Q: What does r2SCAN give for an O atom (bonded to 1 In, 1 Ga and 1 Zn; 3.79 Å from the defect) at interstitial H (charge +1; as a hydroxyl; nearest metals In at 2.5 Å, Zn at 2.5 Å, Zn at 2.7 Å, Zn at 2.7 Å and In at 2.7 Å) in InGaZnO₄ (amorphous, quench rate = 270 K/ps) (remark: not checked against measurements; a learned potential made the glass; without the cell's charged background, about 0.2 eV higher per unit of positive charge; with the core hole its sign may differ)?
A: The O 1s binding energy shift in the initial-state approximation, relative to the O mean in the pristine film is 0.14 eV and the initial-state contribution to the O 1s binding energy shift, referenced to the same atom with no defect present is 0.19 eV.